Calculated properties

| Formula | System | Functional | WBI of the Ge–Si bond to the leaving group | IAO charge on the central Ge atom [e] | Intrinsic atomic orbital (IAO) charge of the departing silicon [e] |
|---|---|---|---|---|---|
| the first transition state in the aqueous oxidation of the Ge-Si bond of Ge(SiH3)F2-SiH3 (a cluster model of SiGe) by peracetic acid | 3 further explicit waters, etchant at 1 mol/L, multistep oxidation; at this point: Si-O forms and H transfer | ωB97M-V/SMD//B3LYP-D4 | 0.75 | 0.84 | 0.61 |